{"formula": "WPt", "sg": "P4/nmm", "xc": "PET-OMAD-S (machine-learned potential)", "incompressibility [GPa]": 280}
{"formula": "yttrium zirconium nitride YZrN2", "sg": "R-3m", "xc": "PBEsol", "bulk resistivity at room temperature [μΩ·cm]": 12.2}
{"formula": "Zr3V3C5N", "sg": "P4/mmm", "case": "on the lattice of Ti3V3C5N", "xc": "HSE06", "theoretical VBM–CBM gap [eV]": 0.00}
{"formula": "zirconium gallium silicide Zr2GaSi2", "sg": "C2/c", "xc": "r2SCAN", "E_form [eV/atom]": -0.72}
{"formula": "CsKS", "sg": "F-43m", "xc": "HSE06", "E_form [eV/atom]": -1.07}
{"formula": "B2NP", "sg": "Pmc21", "xc": "DD-r2SCANH", "theoretical lowest direct band-gap energy E_dir [eV]": 1.885}
{"formula": "yttrium scandium oxide YSc3O6", "sg": "R-3", "xc": "PET-OMat-S (machine-learned potential)", "volume [Å³ per atom]": 13.4}
{"formula": "tin carbide Sn3C", "sg": "R-3m", "xc": "rVV10", "density of states within about 0.2 eV of the Fermi energy [states/eV per atom]": 0.393}